Calculated properties

tetragonal MoSiAs in P4/nmm; AM05; elastic stiffness constant C$_{33}$: 300.5 GPa; elastic stiffness constant C$_{44}$: 97.50 GPa; Poisson's ratio (Voigt–Reuss–Hill average): 0.279; longitudinal acoustic velocity (polycrystalline average): 6.402 km s⁻¹; shear sound speed (polycrystalline): 3.546 km s⁻¹; elastic-constant Debye temperature T$_{D}$: 474.8 K